Formula & Case & Functional & Remark & Result \\
\hline
surface reaction HCOOH(ads) → HCOO(ads) + H(ads) on Cp-covered Ru(10$\bar{1}$5) (1.8 Cp nm⁻²) & surface cell area 1.69 nm² & rev-vdW-DF2 & this method missed its lab check on clean surfaces' barriers; any barrier to entering the layer is left out & TS energy vs. gas-phase reactant -0.86 eV \\
the reaction MoO2Cl2* → MoO2Cl* + Cl* on Mo(110) precovered with 10.7 O per nm² & 1.12 nm² cell & optB88-vdW//rev-vdW-DF2 & the same calculation in rev-vdW-DF2 missed its lab check on clean surfaces' barriers; the layer has a lower arrangement that the search missed; the saddle has no imaginary mode on a rigid slab; the layer rearranges into a higher form than its reference, and a lower one may exist; DFT didn't follow the whole path & TS energy vs. gas-phase reactant -2.58 eV; E$_{TS}$(covered) − E$_{TS}$(clean), both relative to the gas phase 1.90 eV \\
cleavage of Si$_3$H$_8$* into SiH$_3$SiH$_2$SiH$_2$* + H* on a NiSi$_2$(111) slab terminated by Si and pre-covered by 7.8 CO per nm² & surface cell area 1.15 nm² & RPBE//rev-vdW-DF2 & the layer has a lower arrangement that the search missed; the surface itself rearranges; counts from the reactant's rearranged layer; the top may be too high, as its layer is in a higher form than the reactant's; the layer is metastable; any barrier to entering the layer is left out & TS energy vs. gas-phase reactant 1.64 eV \\
reaction Ir(MeCp)(chd)* → Ir(chd)* + (MeCp)* on Ir(111) precovered with 7.4 O per nm² & 1.61 nm² cell, chd: 1,3-cyclohexadiene & RPBE//rev-vdW-DF2 & the path may rise further; any barrier to entering the layer is left out; only an estimate, as no saddle converged & TS energy vs. gas-phase reactant 1.78 eV \\
reaction NiCp(NO)* → Ni(cyclo[CCHCHCHCH])(NO)* + H* on Ni/Si-terminated NiSi(111) precovered with 5.2 CH3 per nm² & surface cell area 1.16 nm² & RPBE//rev-vdW-DF2 & the barrier may be too high, as the path starts above the reactants' lowest state; the layer rearranges into a higher form than its reference, and a lower one may exist & TS energy vs. gas-phase reactant 3.23 eV; E$_{TS}$(covered) − E$_{TS}$(clean), both relative to the gas phase 2.63 eV \\
splitting of surface-bound AlI$_3$ into surface-bound AlI$_2$ and I on the Al/Co-terminated (110) face of CoAl already carrying 3.3 PF$_3$ adsorbates per square nanometer & surface cell area 0.91 nm² & RPBE//rev-vdW-DF2 & the layer rearranges into a higher form than its reference, and a lower one may exist & TS energy vs. gas-phase reactant 0.61 eV; E$_{TS}$(covered) − E$_{TS}$(clean), both relative to the gas phase 2.59 eV \\
surface reaction Ni(CH$_2$CHCH$_2$)$_2$* → Ni(CH$_2$CHCH$_2$)(CH$_2$CHCH)* + H* on nickel-terminated δ-Ni$_2$Si(100) (axes b < a < c) precovered with 4.8 iodine atoms/nm² & surface cell area 1.05 nm² & r2SCAN+rVV10//rev-vdW-DF2 & the same calculation in rev-vdW-DF2 missed its lab check on clean surfaces' barriers & TS energy vs. gas-phase reactant -0.46 eV \\
decomposition of TaBr$_5$* to TaBr$_4$* + Br* over silicon-terminated TaSi$_2$(10$\bar{1}$2) with preadsorbed iodine (6.5 atoms/nm²) & surface cell area 1.53 nm² & optB88-vdW//rev-vdW-DF2 & the same calculation in rev-vdW-DF2 missed its lab check on clean surfaces' barriers; the surface itself rearranges; the layer rearranges into a higher form than its reference, and a lower one may exist; the search may have missed a lower arrangement of the layer; only an estimate, as no saddle converged & TS energy vs. gas-phase reactant 0.85 eV \\
reaction Cu(hfac)(vtms)* → Cu(hfac)* + vtms* on Al-terminated θ-CuAl2(001) precovered with 21.9 Cu per nm² & 1.83 nm² cell, hfac: hexafluoroacetylacetonate, vtms: vinyltrimethylsilane, SiC5H12 & RPBE//rev-vdW-DF2 & the surface itself rearranges; counts from the reactant's rearranged layer; the layer is metastable & TS energy vs. gas-phase reactant 0.72 eV \\
reaction Rh(Me-amd)(CO)2* → Rh(CO)2* + Me-amd* on Rh(111) precovered with 7.6 CO per nm² & 1.57 nm² cell, Me-amd: N,N'-dimethylacetamidinate & rev-vdW-DF2 & this method missed its lab check on clean surfaces' barriers; any barrier to entering the layer is left out & TS energy vs. gas-phase reactant -2.21 eV \\
reaction Ru(tmm)(CO)3* → Ru(CO)3* + tmm* on Al-terminated RuAl(100) precovered with 3.1 CH3CH(CH2)CH3 per nm² & 1.61 nm² cell, tmm: trimethylenemethane & RPBE//rev-vdW-DF2 & only an estimate, as no saddle converged & TS energy vs. gas-phase reactant 4.61 eV \\
the reaction SiHCl3* → SiCl3* + H* on Si-terminated Mo3Si(110) precovered with 11.8 N per nm² & 1.35 nm² cell & rev-vdW-DF2 & this method missed its lab check on clean surfaces' barriers; the layer has a lower arrangement that the search missed; the surface itself rearranges; counts from the reactant's rearranged layer; may include a further rebuilding of the surface & TS energy vs. gas-phase reactant 0.06 eV \\
SiH$_3$CH$_3$* → SiH$_2$CH$_3$* + H* on Si-terminated C54-TiSi$_2$(111) with preadsorbed CH$_3$CH(CH$_3$)O at 4.4 nm⁻² & surface cell area 1.36 nm² & r2SCAN+rVV10//rev-vdW-DF2 & the same calculation in rev-vdW-DF2 missed its lab check on clean surfaces' barriers; the layer has a lower arrangement that the search missed; the saddle has no imaginary mode on a rigid slab; the surface itself rearranges; counts from the reactant's rearranged layer; the top may be too high, as its layer is in a higher form than the reactant's; the search may have missed a lower arrangement of the layer; a reactant or product has no intact minimum & TS energy vs. gas-phase reactant 0.97 eV \\
SiH$_3$Cl* → SiH$_2$Cl* + H* elementary reaction on Si-terminated PtSi ((011) facet, axes b < a < c) with an Pt precoverage of 17.7 per nm² & surface cell area 1.58 nm² & optB88-vdW//rev-vdW-DF2 & the same calculation in rev-vdW-DF2 missed its lab check on clean surfaces' barriers; the path may rise further; only an estimate, as no saddle converged; further bonds break past the saddle; the top lies below the separated reactants or products & TS energy vs. gas-phase reactant -0.66 eV \\
the reaction SiH4* → SiH3* + H* on Si-terminated tetragonal MoSi2(112) precovered with 16.9 F per nm² & 1.24 nm² cell & r2SCAN+rVV10//rev-vdW-DF2 & the same calculation in rev-vdW-DF2 missed its lab check on clean surfaces' barriers; the layer has a lower arrangement that the search missed; the surface itself rearranges; the layer rearranges into a higher form than its reference, and a lower one may exist; may include a further rebuilding of the surface & TS energy vs. gas-phase reactant 1.36 eV; E$_{TS}$(covered) − E$_{TS}$(clean), both relative to the gas phase 1.19 eV \\
reaction H$_2$* → 2 H* on Si-terminated tetragonal WSi$_2$(112) precovered with 12.1 O per nm² & surface cell area 1.24 nm² & RPBE//rev-vdW-DF2 & the barrier may be too high, as the path starts above the reactants' lowest state; the surface itself rearranges; the layer rearranges into a higher form than its reference, and a lower one may exist; may include a further rebuilding of the surface & TS energy vs. gas-phase reactant 1.09 eV; E$_{TS}$(covered) − E$_{TS}$(clean), both relative to the gas phase 0.34 eV \\